Calculated properties

With r2SCAN, we obtain for In1 Na1 O6 Si2 (C2/c, #15) a density-of-states mass of conduction electrons of 0.44 m₀, an effective conduction band density of states (300 K) of 7.3e+18 cm⁻³, a splitting between the lowest and second-lowest conduction bands of 2.69 eV, a hole effective mass of 3.5 m₀, a DOS effective mass m*<sub>DOS</sub> (holes) of 5.2 m₀ and a valence-band effective DOS at room temperature of 2.9e+20 cm⁻³.
Calculations on Ac1 Al3 B4 O12 (R32, #155) with r2SCAN yield a density-of-states mass of conduction electrons of 2.2 m₀, an effective conduction band density of states (300 K) of 8.2e+19 cm⁻³, a splitting between the lowest and second-lowest conduction bands of 0.74 eV, a hole effective mass of 1.4 m₀, a DOS effective mass m*<sub>DOS</sub> (holes) of 1.4 m₀ and a valence-band effective DOS at room temperature of 4.1e+19 cm⁻³.
Calculations on CrP4O11 (P21/c) with r²SCAN+U yield a density-of-states mass of conduction electrons of 11 m₀, an effective conduction band density of states (300 K) of 8.7e+20 cm⁻³, an energy difference from the first conduction band to the next with the same spin of 0.00 eV, an energy of the opposite-spin conduction band minimum above the CBM of 0.37 eV, a hole effective mass of 43 m₀ and a DOS effective mass m*<sub>DOS</sub> (holes) of 19 m₀.
Calculations on Ag1 O2 Pd1 (C2/m, #12) with r2SCAN yield a density-of-states mass of conduction electrons of 0.52 m₀, an effective conduction band density of states (300 K) of 9.5e+18 cm⁻³, a splitting between the lowest and second-lowest conduction bands of 1.79 eV, a hole effective mass of 2.0 m₀, a DOS effective mass m*<sub>DOS</sub> (holes) of 3.6 m₀ and a valence-band effective DOS at room temperature of 1.7e+20 cm⁻³.